DFT results

compound & case & theory & remark & effective barrier for the overall process, ZPE not included [eV] \\
\hline
diffusion of H toward the bulk at the Si/Ti-terminated Ti$_5$Si$_3$(0001) surface & most weakly bound atom of a 10.4 atoms/nm² H adlayer (5 per cell), the rest remaining adsorbed, from its most stable subsurface site within 2.15 Å of the surface to its most stable site at a depth of 2.15–4.3 Å & BEEF-vdW on rescaled rev-vdW-DF2 geometries & not checked against measurements & 0.34 \\